ZnGa12Al6 in R-3 was studied in r²SCAN, where its Im ε_inter at ħω = 0.5 eV equals 329, its Im ε_inter at ħω = 0.75 eV equals 190, its Im ε_inter at ħω = 1 eV equals 119, its Im ε_inter at ħω = 1.25 eV equals 77, its Im ε_inter at ħω = 1.5 eV equals 48 and its Im ε_inter at ħω = 2 eV equals 22.